{"formula": "Ca2Pt2Al", "sg": "C2/c", "xc": "r²SCAN", "B0 [GPa]": 84}
{"formula": "Bi15O64PdV16", "sg": "Imm2", "xc": "HSE06", "computed VBM–CBM gap [eV]": 2.01}
{"formula": "Mg3WN4", "sg": "Pmn21", "xc": "derived from HSE06, and from the study of doping limits (r²SCAN, against HSE06's band edges)", "Fermi energy range ΔEF between the two doping limits [eV]": 3.95}
{"formula": "MoNb5", "sg": "C2/m", "case": "(1 1 -1)-oriented surface", "xc": "r²SCAN", "WF [eV]": 3.83}
{"formula": "SrSn2O3", "sg": "Pcca", "xc": "DD-RSH-CAM with spin-orbit coupling", "computed VBM–CBM gap [eV]": 3.46}
{"formula": "AsSbSe3", "sg": "Pnma", "xc": "r²SCAN", "formation energy from the elements [eV atom⁻¹]": -0.19}
{"formula": "Ag2GeHgS2Se2", "sg": "Pc", "case": "carriers: holes", "xc": "HSE06 with spin-orbit coupling where it matters, at 300 K", "density of states effective mass of holes calculated with the HSE06 hybrid functional [m₀]": 0.97}
{"formula": "Ge8Te7S", "sg": "R3m", "xc": "r²SCAN+rVV10", "elastic shear modulus [GPa]": 27, "E-modulus [GPa]": 65}
{"formula": "N7Y8", "sg": "Fm-3m", "xc": "r²SCAN", "formation energy from the elements [eV atom⁻¹]": -1.81}
{"formula": "O5Sc2Sr2", "sg": "C2/m", "case": "(1 0 0)-oriented surface", "xc": "band alignment in G0W0 (on r²SCAN's bands)", "remark": "about 1.4 eV less on a face of like energy", "G₀W₀ ionization energy (IE) of the lowest-energy facet [eV]": 6.19, "depth of the G0W0 quasiparticle conduction band edge below the vacuum level [eV]": 0.29}
{"formula": "GaLa2Sb4", "sg": "P-4m2", "xc": "r²SCAN+rVV10", "net spin moment [μB per atom]": 0.00}
{"formula": "GeO4Zr", "sg": "I41/a", "xc": "HSE06 with spin-orbit coupling where it matters, at 300 K", "density of states effective mass for electrons mde with the HSE06 hybrid functional [m₀]": 3.51}
{"formula": "Ti6Ni16Ge7", "sg": "Fm-3m", "xc": "LDA", "theoretical density [g/cm3]": 8.33, "ΔE vs. competing phases [meV atom⁻¹]": 26, "N(EF) [per eV per atom]": 0.62}
{"formula": "1:2 ordered perovskite Ba3Nb2NiO9", "xc": "r²SCAN", "elastic shear modulus [GPa]": 84, "E-modulus [GPa]": 212}
{"formula": "Hf2Si2Ta", "sg": "P4/mbm", "case": "(2 0 1)-oriented surface", "xc": "r²SCAN", "surface energy γ [J/m^2]": 2.32}
{"formula": "Bi2Br3I6K3", "sg": "P21/c", "xc": "r²SCAN+rVV10", "formation energy from the elements [eV atom⁻¹]": -1.13}
{"formula": "BiInTe", "sg": "Pbam", "xc": "r²SCAN+rVV10", "computed VBM–CBM gap [eV]": 0.60}
{"formula": "CaIn23Sc8", "sg": "P4/mmm", "xc": "r²SCAN", "B0 [GPa]": 62}
{"formula": "CsLa2I7", "sg": "Cmmm", "xc": "HSE06", "computed Eg^dir [eV]": 3.15, "computed SOC-corrected band gap [eV]": 2.72}
{"formula": "Ba8F40GaRh7", "sg": "P-1", "xc": "HSE06", "computed VBM–CBM gap [eV]": 2.70}
{"formula": "MoTa2Ti", "sg": "F-43m", "case": "(3 3 1)-oriented surface", "xc": "r²SCAN", "surface energy γ [J/m^2]": 2.56}
{"formula": "Be6CaCd23Se30", "sg": "P1", "xc": "HSEsol", "computed VBM–CBM gap [eV]": 1.96}
{"formula": "Be4CdTe5", "sg": "I-4m2", "xc": "HSE06", "computed VBM–CBM gap [eV]": 2.48}
{"formula": "MgS2Zn", "sg": "P-4m2", "case": "(1 0 0)-oriented surface", "xc": "r²SCAN+rVV10", "surface energy γ [J/m^2]": 0.72}
{"formula": "Co3Mn5", "sg": "Im-3m", "xc": "r²SCAN", "mean E_vac for a set of vacancies [eV]": 2.01}
{"formula": "B2GdHO5", "sg": "P21/c", "xc": "HSE06", "computed Eg^dir [eV]": 6.94, "computed SOC-corrected band gap [eV]": 6.61}
{"formula": "ZrSi2O6", "sg": "C2/c", "xc": "r²SCAN+rVV10", "elastic shear modulus [GPa]": 58, "E-modulus [GPa]": 145}
{"formula": "In12La4Pd", "sg": "Im-3m", "xc": "r²SCAN", "elastic shear modulus [GPa]": 39, "E-modulus [GPa]": 97}
{"formula": "As2In2SeZn", "sg": "Imm2", "case": "(1 0 0)-oriented surface", "xc": "r²SCAN", "remark": "on (100), N next to In, H to As", "kinetic barrier to dissociative adsorption of NH3 gas with the r2SCAN meta-GGA [eV]": 0.28, "DFT-r2SCAN reaction barrier for NH3 dissociation from the adsorbed molecular precursor [eV]": 1.37, "transition-state energy ETS for dissociative adsorption of NH3 (r²SCAN) [eV]": 0.279, "r2SCAN energy of NH3 fragments coadsorbed on neighboring sites [eV]": 0.02}
{"formula": "O3W", "sg": "P21/c", "case": "(0 0 1)-oriented surface", "xc": "r²SCAN", "surface energy γ [J/m^2]": 0.42}
{"formula": "Bi3SbTe6", "sg": "P21/m", "case": "(1 0 -2)-oriented surface", "xc": "r²SCAN+rVV10", "ionization potential [eV]": 5.10}
{"formula": "CdC5N4H5Cl3", "sg": "P21/c", "xc": "HSE06", "computed VBM–CBM gap [eV]": 4.31}